Computed values

Within r2SCAN+rVV10, CrNi2PtN (P4/mmm) (remark: doubtful: it includes the strain energy of another functional's geometry) is found to have an energy of mixing ΔE_mix (reference states: Ni3PtN and Cr3PtN, both in space group Pm-3m) of -134.9 meV atom⁻¹. tetragonal PtNiCr2N (#123) was studied in RPA@PBEsol (remark: doubtful: it includes the strain energy of another functional's geometry), where its energy of mixing ΔE_mix (reference states: Ni3PtN and Cr3PtN, both in space group Pm-3m) equals 11.68 meV atom⁻¹. tetragonal Pt2NiCr5N2 (#139) was studied in PET-OMat-S (machine-learned potential) (remark: doubtful: the cell and its end members may not have kept one structure), where its energy of mixing ΔE_mix (reference states: Ni3PtN and Cr3PtN, both in space group Pm-3m) equals 18.48 meV atom⁻¹.